{"compound": "Pb₄SnS₄Se", "space_group": "Cm, No. 8", "system": "(010) facet, 8.4 Å thick layer", "method": "hybrid DFT (HSE06)", "computed smallest direct gap [eV]": 1.903}
{"compound": "Cu₄Al₃GaTe₈", "space_group": "C2, No. 5", "method": "DFT (r2SCAN)", "remark": "doubtful", "mean electron effective mass [electron masses]": 0.16}
{"compound": "Ag2VPO6", "space_group": "C2/m", "system": "Hf substituting for V, 1 in 4", "method": "DFT-PBEsol", "net spin moment of the cell [μB]": 0.999, "largest spin moment on one atom [μB]": 0.305}
{"compound": "In2Ga2P3As", "space_group": "Cm", "method": "DFT-PBEsol", "computed widest gap near the Fermi level [eV]": 0.439, "computed gap between filled and empty levels [eV]": 0.439}
{"compound": "La₂NbO₅", "space_group": "I4/m, No. 87", "system": "substitutional iron on the niobium site (FeNb), 1 out of 4", "method": "r2SCAN+rVV10", "net spin moment of the cell [μB]": 3, "largest spin moment on one atom [μB]": 2.453}
{"compound": "Ti₂Ni", "space_group": "Fd3̄m, No. 227", "system": "substitutional niobium on the titanium site (NbTi) (6-fold site), 1 out of 16", "method": "DFT (r2SCAN)", "density of states within about 0.4 eV of the Fermi level [states/eV per atom]": 1.246}
{"compound": "Mg4MnPd5", "space_group": "P4/mmm", "method": "r2SCAN+rVV10", "remark": "not the ground state; doubtful", "density of states within about 0.2 eV of the Fermi level [states/eV per atom]": 0.297}
{"compound": "Mg₂SnO₄", "space_group": "Pbam, No. 55", "method": "hybrid DFT (HSE06)", "density [g/cm³]": 4.964, "mean distance to the nearest neighbour [Å]": 2.027, "lattice constant a [Å]": 5.143, "lattice constant b [Å]": 9.816, "lattice constant c [Å]": 3.066, "mean distance from Mg to its 6 nearest neighbours [Å]": 2.140, "experimental value": "Mg2SnO4 (Fd-3m): density = 4.74 g/cm³"}
{"compound": "Mg₂RhAu", "space_group": "Fm3̄m, No. 225", "system": "(110) facet, 6.7 Å thick layer", "method": "hybrid DFT (HSE06)", "density of states within about 0.2 eV of the Fermi level [states/eV per atom]": 0.352}
{"compound": "In2Ga3PAs4", "space_group": "Cm", "system": "neutral As vacancy (site 3 of 4), 30-atom cell", "method": "DFT (r2SCAN)", "mean outward shift of the defect site's first shell of neighbours [Å]": -0.202, "largest shift of a host atom [Å]": 0.538}
{"compound": "β-PbO2", "space_group": "P42/mnm", "system": "(100) surface, 7.5 Å film", "method": "hybrid DFT (HSE06)", "computed band gap [eV]": 1.31, "experimental value": "bulk PbO2 (β, P42/mnm): optical gap = 1.7 eV"}
{"compound": "beta-ZrSi", "space_group": "Cmcm", "method": "HSEsol", "density of states within about 0.4 eV of the Fermi level [states/eV per atom]": 0.255}